First-principles data

| crystal | symmetry | case | theory | E_f [eV per atom] |
|---|---|---|---|---|
| Ca4In2O | I41/amd | - | r2SCAN+rVV10 | -1.29 |
| W2Al intermetallic | No. 140 | treated as non-magnetic | r2SCAN | 0.18 |
| ScWTc2 | Fm-3m | - | r2SCAN | -0.24 |
| tri-α-PbO2-type ZnTa2O6 | - | - | r2SCAN | -2.79 |